Simulation summary

1. rhombohedral TiTaMoB₆ [R3m], interstitial H: r²SCAN binding energy of an extra hydrogen atom to the host lattice -2.31 eV, ΔV on adding one H atom 3.5 Å3, total magnetic moment of the cell with one extra H atom relative to the pristine cell 0.00 μ_B
2. orthorhombic Y₃Ni₂In [Amm2], interstitial H: r²SCAN binding energy of an extra hydrogen atom to the host lattice 0.99 eV, ΔV on adding one H atom 1.2 Å3, total magnetic moment of the cell with one extra H atom relative to the pristine cell 0.00 μ_B
3. monoclinic Ba₂Pd₆Sb [C2/m], interstitial H: r²SCAN binding energy of an extra hydrogen atom to the host lattice 0.60 eV, ΔV on adding one H atom 4.6 Å3, total magnetic moment of the cell with one extra H atom relative to the pristine cell 0.00 μ_B
4. Lu5Pt2Ga [I4/mcm], interstitial H: r²SCAN binding energy of an extra hydrogen atom to the host lattice 1.16 eV, ΔV on adding one H atom 0.0 Å3, total magnetic moment of the cell with one extra H atom relative to the pristine cell 0.00 μ_B
5. ReAl6 [Cmcm], interstitial H: r²SCAN binding energy of an extra hydrogen atom to the host lattice -0.35 eV, ΔV on adding one H atom 2.5 Å3, total magnetic moment of the cell with one extra H atom relative to the pristine cell 0.00 μ_B
6. tetragonal Sr₂Ca₃Pd₂Pb [I4̄2m], interstitial H: r²SCAN binding energy of an extra hydrogen atom to the host lattice 0.95 eV, ΔV on adding one H atom -4.9 Å3, total magnetic moment of the cell with one extra H atom relative to the pristine cell 0.00 μ_B
7. hexagonal Mg₂OsSi₃ [P6₃/mmc], interstitial H: r²SCAN binding energy of an extra hydrogen atom to the host lattice -0.76 eV, ΔV on adding one H atom 2.6 Å3, total magnetic moment of the cell with one extra H atom relative to the pristine cell 0.00 μ_B
8. hexagonal LaHoAl₄ [P6/mmm], interstitial H: r²SCAN (remark: 4f moments left out) binding energy of an extra hydrogen atom to the host lattice 0.44 eV, ΔV on adding one H atom -0.7 Å3, total magnetic moment of the cell with one extra H atom relative to the pristine cell 0.00 μ_B